[CAM-B3LYP] copper aluminum dioxide (No. 166): energy at which optical absorption first reaches 10 per micrometre = 7.468 eV, reflectance (589 nm) = 7.741 %, index of refraction at 589 nm = 1.771, extinction coefficient at 589 nm = 0.000, index of refraction at 193 nm = 1.992, extinction coefficient at 193 nm = 0.000
[mBJ] YSbO₂F₂ (No. 115): energy at which optical absorption first reaches 10 per micrometre = 3.855 eV, reflectance (589 nm) = 13.18 %, index of refraction at 589 nm = 2.140, extinction coefficient at 589 nm = 0.000, index of refraction at 193 nm = 2.086, extinction coefficient at 193 nm = 0.369
[HSE06 hybrid DFT] dilithium peroxide (No. 136): energy at which optical absorption first reaches 10 per micrometre = 6.257 eV, reflectance (589 nm) = 4.239 %, index of refraction at 589 nm = 1.518, extinction coefficient at 589 nm = 0.000, index of refraction at 193 nm = 1.695, extinction coefficient at 193 nm = 0.218
[r2SCAN+D3(BJ)] intermetallic Li₂SrPbBi₂ (No. 164): energy at which optical absorption first reaches 10 per micrometre = 0.907 eV, reflectance (589 nm) = 59.88 %, index of refraction at 589 nm = 4.271, extinction coefficient at 589 nm = 3.846, index of refraction at 193 nm = 0.987, extinction coefficient at 193 nm = 1.877
[r2SCAN meta-GGA] RbIO3 (Pmn21): energy at which optical absorption first reaches 10 per micrometre = 3.826 eV, reflectance (589 nm) = 11.29 %, index of refraction at 589 nm = 2.012, extinction coefficient at 589 nm = 0.000, index of refraction at 193 nm = 1.786, extinction coefficient at 193 nm = 0.761
[HSE06 hybrid DFT] YAsO₂F₂ (No. 115): energy at which optical absorption first reaches 10 per micrometre = 3.779 eV, reflectance (589 nm) = 15.02 %, index of refraction at 589 nm = 2.265, extinction coefficient at 589 nm = 0.000, index of refraction at 193 nm = 1.998, extinction coefficient at 193 nm = 0.782
[mTASK] CaMg2NBi (P4/mmm): energy at which optical absorption first reaches 10 per micrometre = 2.072 eV, reflectance (589 nm) = 27.68 %, index of refraction at 589 nm = 3.138, extinction coefficient at 589 nm = 0.484, index of refraction at 193 nm = 1.565, extinction coefficient at 193 nm = 2.154
[CAM-B3LYP] LiSr2NSe (P4/mmm): energy at which optical absorption first reaches 10 per micrometre = 5.557 eV, reflectance (589 nm) = 11.79 %, index of refraction at 589 nm = 2.046, extinction coefficient at 589 nm = 0.000, index of refraction at 193 nm = 2.629, extinction coefficient at 193 nm = 0.614
[DD-r2SCANH] LuSeCl (No. 216): energy at which optical absorption first reaches 10 per micrometre = 4.571 eV, reflectance (589 nm) = 15.97 %, index of refraction at 589 nm = 2.331, extinction coefficient at 589 nm = 0.000, index of refraction at 193 nm = 3.023, extinction coefficient at 193 nm = 1.610
[HSE06 hybrid DFT] KNaRb2Se2 (P4mm): energy at which optical absorption first reaches 10 per micrometre = 3.464 eV, reflectance (589 nm) = 11.71 %, index of refraction at 589 nm = 2.040, extinction coefficient at 589 nm = 0.000, index of refraction at 193 nm = 1.459, extinction coefficient at 193 nm = 0.961
[DFT (PBEsol)] NaAgGa2O4 (R-3m), 2 + 2 superlattice: energy at which optical absorption first reaches 10 per micrometre = 2.898 eV, reflectance (589 nm) = 18.68 %, index of refraction at 589 nm = 2.514, extinction coefficient at 589 nm = 0.133, index of refraction at 193 nm = 1.616, extinction coefficient at 193 nm = 0.574
[M11] TlSb₂O₄Br (No. 123): energy at which optical absorption first reaches 10 per micrometre = 7.242 eV, reflectance (589 nm) = 11.34 %, index of refraction at 589 nm = 2.015, extinction coefficient at 589 nm = 0.000, index of refraction at 193 nm = 2.412, extinction coefficient at 193 nm = 0.000
[mTASK] P3O4Br (P4/mmm): energy at which optical absorption first reaches 10 per micrometre = 1.895 eV, reflectance (589 nm) = 32.19 %, index of refraction at 589 nm = 3.467, extinction coefficient at 589 nm = 0.704, index of refraction at 193 nm = 2.278, extinction coefficient at 193 nm = 1.499
[PBEsol+D3(BJ)] RbInF2Cl2 (P4/mmm): energy at which optical absorption first reaches 10 per micrometre = 4.818 eV, reflectance (589 nm) = 7.128 %, index of refraction at 589 nm = 1.728, extinction coefficient at 589 nm = 0.000, index of refraction at 193 nm = 1.725, extinction coefficient at 193 nm = 0.358
[r2SCAN meta-GGA] Rb₂NaScCl₆ (rubidium sodium scandium chloride) (No. 225), keeping the Rb₂NaAlCl₆ lattice: energy at which optical absorption first reaches 10 per micrometre = 4.808 eV, reflectance (589 nm) = 8.173 %, index of refraction at 589 nm = 1.801, extinction coefficient at 589 nm = 0.000, index of refraction at 193 nm = 2.125, extinction coefficient at 193 nm = 0.256
[mBJ] RbK2OCl (P4/mbm): energy at which optical absorption first reaches 10 per micrometre = 6.078 eV, reflectance (589 nm) = 3.933 %, index of refraction at 589 nm = 1.495, extinction coefficient at 589 nm = 0.000, index of refraction at 193 nm = 1.653, extinction coefficient at 193 nm = 0.192
[HSEsol] K₂HgTe₂ (potassium mercury telluride) (No. 139): energy at which optical absorption first reaches 10 per micrometre = 3.482 eV, reflectance (589 nm) = 14.28 %, index of refraction at 589 nm = 2.215, extinction coefficient at 589 nm = 0.000, index of refraction at 193 nm = 1.788, extinction coefficient at 193 nm = 0.873
[r2SCAN meta-GGA] intermetallic MgHfIrAl (No. 216): energy at which optical absorption first reaches 10 per micrometre = 2.000 eV, reflectance (589 nm) = 51.41 %, index of refraction at 589 nm = 5.841, extinction coefficient at 589 nm = 1.132, index of refraction at 193 nm = 1.743, extinction coefficient at 193 nm = 2.392
[HSE12s] SrAg₂Se₂ (strontium silver selenide) (No. 139): energy at which optical absorption first reaches 10 per micrometre = 2.301 eV, reflectance (589 nm) = 28.76 %, index of refraction at 589 nm = 3.274, extinction coefficient at 589 nm = 0.340, index of refraction at 193 nm = 2.189, extinction coefficient at 193 nm = 1.694
[DFT (PBEsol)] RbCs₂OCl (No. 127): energy at which optical absorption first reaches 10 per micrometre = 3.172 eV, reflectance (589 nm) = 9.935 %, index of refraction at 589 nm = 1.916, extinction coefficient at 589 nm = 0.083, index of refraction at 193 nm = 2.088, extinction coefficient at 193 nm = 0.798
[GW (G0W0@PBEsol)] Na₂HgTe₂ (sodium mercury telluride) (No. 139): energy at which optical absorption first reaches 10 per micrometre = 3.776 eV, reflectance (589 nm) = 15.87 %, index of refraction at 589 nm = 2.324, extinction coefficient at 589 nm = 0.000, index of refraction at 193 nm = 1.831, extinction coefficient at 193 nm = 1.391
[HSE06 hybrid DFT] MgZn₃O₄ (magnesium zinc oxide) (No. 139): energy at which optical absorption first reaches 10 per micrometre = 4.721 eV, reflectance (589 nm) = 10.75 %, index of refraction at 589 nm = 1.976, extinction coefficient at 589 nm = 0.000, index of refraction at 193 nm = 2.252, extinction coefficient at 193 nm = 0.486
[HSE06 hybrid DFT] RbNa₂CuSe₂ (rubidium sodium copper selenide) (No. 107): energy at which optical absorption first reaches 10 per micrometre = 4.109 eV, reflectance (589 nm) = 10.87 %, index of refraction at 589 nm = 1.984, extinction coefficient at 589 nm = 0.000, index of refraction at 193 nm = 1.516, extinction coefficient at 193 nm = 1.297
[r2SCAN meta-GGA] Li2SrPbAs2 (P-3m1), on the lattice of Li2SrPbSb2: energy at which optical absorption first reaches 10 per micrometre = 1.271 eV, reflectance (589 nm) = 58.38 %, index of refraction at 589 nm = 5.135, extinction coefficient at 589 nm = 3.423, index of refraction at 193 nm = 1.200, extinction coefficient at 193 nm = 1.687
[r2SCAN+D3(BJ)] Cs₂HgTe₂ (cesium mercury telluride) (No. 139): energy at which optical absorption first reaches 10 per micrometre = 3.098 eV, reflectance (589 nm) = 14.93 %, index of refraction at 589 nm = 2.259, extinction coefficient at 589 nm = 0.003, index of refraction at 193 nm = 1.716, extinction coefficient at 193 nm = 1.379
[HSE06 hybrid DFT] Rb2NaAlCl6 (Fm-3m): energy at which optical absorption first reaches 10 per micrometre = 7.366 eV, reflectance (589 nm) = 6.136 %, index of refraction at 589 nm = 1.659, extinction coefficient at 589 nm = 0.000, index of refraction at 193 nm = 1.923, extinction coefficient at 193 nm = 0.065
[DFT (PBEsol)] sodium metaniobate (No. 99): energy at which optical absorption first reaches 10 per micrometre = 3.404 eV, reflectance (589 nm) = 19.75 %, index of refraction at 589 nm = 2.600, extinction coefficient at 589 nm = 0.000, index of refraction at 193 nm = 1.098, extinction coefficient at 193 nm = 0.935
[B3LYP] sodium metagallate (No. 166): energy at which optical absorption first reaches 10 per micrometre = 3.736 eV, reflectance (589 nm) = 10.02 %, index of refraction at 589 nm = 1.927, extinction coefficient at 589 nm = 0.000, index of refraction at 193 nm = 1.817, extinction coefficient at 193 nm = 0.504
[r2SCAN meta-GGA] Rb₂NaIrO₆ (rubidium sodium iridium oxide) (No. 225) (remark: doubtful: two programs disagree under PBEsol): energy at which optical absorption first reaches 10 per micrometre = 1.360 eV, reflectance (589 nm) = 55.79 %, extinction coefficient at 589 nm = 3.198, extinction coefficient at 193 nm = 0.359
[HSE06 hybrid DFT] YBiCu2O4 (P-3m1), 1 + 1 superlattice: energy at which optical absorption first reaches 10 per micrometre = 3.483 eV, reflectance (589 nm) = 14.00 %, index of refraction at 589 nm = 2.196, extinction coefficient at 589 nm = 0.000, index of refraction at 193 nm = 2.084, extinction coefficient at 193 nm = 1.249
[r2SCAN+rVV10] SnZnSe₂ (tin zinc selenide) (No. 59) (remark: doubtful): energy at which optical absorption first reaches 10 per micrometre = 1.399 eV, extinction coefficient at 589 nm = 2.080
[revPBE0] KAsS₂ (No. 164): energy at which optical absorption first reaches 10 per micrometre = 3.123 eV, reflectance (589 nm) = 27.53 %, index of refraction at 589 nm = 3.208, extinction coefficient at 589 nm = 0.000, index of refraction at 193 nm = 1.319, extinction coefficient at 193 nm = 3.006